Within r2SCAN, Y substituting for Sc in rock-salt ScS (Fm-3m) (1 in 27) is found to have a lattice parameter along the a axis of 5.222 Å, an average distance from the dopant site to its 6 nearest neighbors of 2.687 Å and a relative change in mean atomic volume of 0.759 %.
A neutral vacant Al site (Vac_Al) in BaAlBO3F2 (P6_3/m, no. 176) (48-atom cell, from the pure elements) was studied in HSE06 (remark: doubtful: it includes the strain energy of another functional's geometry), where its defect formation energy equals 12.87 eV.